compound, case, method, remark, vacancy-mediated migration barrier into an adjacent Ta vacancy [eV]
Ag-for-Ta substitution in amorphous Ta39Al14N47, average over sites, r2SCAN meta-GGA, not checked against measurements; a learned potential made the glass; some hops don't start from their lowest state; sites were chosen for an easy hop of the host's atom, 0.43